At the r²SCAN level, zirconium aluminum silicide (ZrAl2Si) (space group Cmcm) shows a permittivity at 633 nm (ε1) of 1.1 and a permittivity at 633 nm (ε2) of 45.

According to r²SCAN, the La-Ni-Cu compound La3NiCu3 (space group Imm2) has a permittivity at 633 nm (ε1) of -7.5 and a permittivity at 633 nm (ε2) of 17.

At the r²SCAN level, yttrium nickel phosphide (Y2Ni3P) (space group Fmmm) shows a permittivity at 633 nm (ε1) of -9.3 and a permittivity at 633 nm (ε2) of 21.

At the r²SCAN level, MgNi4In (space group F-43m) shows a permittivity at 633 nm (ε1) of -13 and a permittivity at 633 nm (ε2) of 16.

According to r²SCAN, the Ca-Ag-Sn compound Ca3AgSn (space group Cmcm) has a permittivity at 633 nm (ε1) of -8.2 and a permittivity at 633 nm (ε2) of 12.

According to r²SCAN, the Ru-Ir-Cu compound RuIrCu (space group P4/nmm) has a permittivity at 633 nm (ε1) of -17 and a permittivity at 633 nm (ε2) of 42.

According to r²SCAN, LaRh6GeSb3 (space group P-6m2) has a permittivity at 633 nm (ε1) of 8.5 and a permittivity at 633 nm (ε2) of 23.

At the r²SCAN level, praseodymium rhodium boride (PrRh3B) (space group Pm-3m) shows a permittivity at 633 nm (ε1) of 12 and a permittivity at 633 nm (ε2) of 27.

According to r²SCAN, the Sc-Mo compound Sc3Mo4 (space group I4/mmm) has a permittivity at 633 nm (ε1) of 4.7 and a permittivity at 633 nm (ε2) of 25.

At the r²SCAN level, the Mg-Au-Zn compound Mg3Au2Zn3 (space group Cmcm) shows a permittivity at 633 nm (ε1) of -16 and a permittivity at 633 nm (ε2) of 15.

At the r²SCAN level, the Ti-Mn-Co compound Ti4MnCo5 (space group P4/mmm) shows a permittivity at 633 nm (ε1) of 15 and a permittivity at 633 nm (ε2) of 21.

According to r²SCAN, Ni3Ti-type TiPt3 has a permittivity at 633 nm (ε1) of 20 and a permittivity at 633 nm (ε2) of 40.

According to r²SCAN, CaCu4Si2 (space group Cmmm) has a permittivity at 633 nm (ε1) of -6.7 and a permittivity at 633 nm (ε2) of 9.5.

At the r²SCAN level, the La-Zn-Ga compound La3Zn2Ga3 (space group Cmcm) shows a permittivity at 633 nm (ε1) of 2.2 and a permittivity at 633 nm (ε2) of 26.

At the r²SCAN level, the Pt-Zn compound Pt7Zn3 (space group C2/m) shows a permittivity at 633 nm (ε1) of -5.3 and a permittivity at 633 nm (ε2) of 28.

According to r²SCAN, the Tb-Au-Ga compound Tb3Au3Ga8 (space group Immm) has a permittivity at 633 nm (ε1) of 2.5 and a permittivity at 633 nm (ε2) of 34.